Task: estimate the r2SCAN+U result for Fe$_2$Ge$_3$O$_8$ (C2/m) (calculated at 600 K).
Answer: frequency below which heat is carried in 100 nm grains (50%) 88 cm-1 and frequency below which heat is carried in 100 nm grains (90%) 287 cm-1

Task: estimate the r2SCAN+rVV10 result for Ba$_2$CaAl$_2$As$_4$ (C2/m) (calculated at 300 K).
Answer: frequency below which heat is carried in 100 nm grains (50%) 61 cm-1 and frequency below which heat is carried in 100 nm grains (90%) 141 cm-1

Q: What does r2SCAN meta-GGA give for Cu$_2$HgO$_4$ (I4$_1$/a) (calculated at 300 K)?
A: The frequency below which heat is carried in 100 nm grains (50%) is 61 cm-1 and the frequency below which heat is carried in 100 nm grains (90%) is 280 cm-1.

Task: estimate the r2SCAN meta-GGA result for MgGaRhO$_4$ (P4$_1$22) (calculated at 600 K).
Answer: frequency below which heat is carried in 100 nm grains (50%) 90 cm-1 and frequency below which heat is carried in 100 nm grains (90%) 175 cm-1

Task: estimate the r2SCAN meta-GGA result for MgGaF$_5$ (C222$_1$) (calculated at 600 K).
Answer: frequency below which heat is carried in 100 nm grains (50%) 74 cm-1 and frequency below which heat is carried in 100 nm grains (90%) 255 cm-1

Task: estimate the r2SCAN+rVV10 result for Sr$_3$CaS$_4$ (P4/mmm) (calculated at 300 K).
Answer: frequency below which heat is carried in 100 nm grains (50%) 88 cm-1 and frequency below which heat is carried in 100 nm grains (90%) 147 cm-1

Q: What does r2SCAN+U give for Mn$_2$Ta$_2$O$_7$ (C2/m) (calculated at 300 K)?
A: The frequency below which heat is carried in 100 nm grains (50%) is 62 cm-1 and the frequency below which heat is carried in 100 nm grains (90%) is 355 cm-1.

Task: estimate the r2SCAN meta-GGA result for Sr2Sn (Pnma) (at 300 K).
Answer: frequency below which heat is carried in 100 nm grains (50%) 41 cm-1 and frequency below which heat is carried in 100 nm grains (90%) 94 cm-1

Task: estimate the r2SCAN+U+rVV10 result for CdCl2-type NiI2 (R-3m) (at 300 K).
Answer: frequency below which heat is carried in 100 nm grains (50%) 60 cm-1 and frequency below which heat is carried in 100 nm grains (90%) 95 cm-1

Task: estimate the r2SCAN+rVV10 result for cadmium diarsenide (CdAs$_2$) (P4$_1$2$_1$2) (calculated at 600 K).
Answer: frequency below which heat is carried in 100 nm grains (50%) 33 cm-1 and frequency below which heat is carried in 100 nm grains (90%) 96 cm-1

Q: What does r2SCAN+rVV10 give for Ca$_6$N$_2$Te$_3$ (R$\bar{3}$c) (calculated at 300 K)?
A: The frequency below which heat is carried in 100 nm grains (50%) is 57 cm-1 and the frequency below which heat is carried in 100 nm grains (90%) is 192 cm-1.

Task: estimate the r2SCAN meta-GGA result for BaMg$_3$(CO$_3$)$_4$ (R32) (calculated at 300 K).
Answer: frequency below which heat is carried in 100 nm grains (50%) 81 cm-1 and frequency below which heat is carried in 100 nm grains (90%) 228 cm-1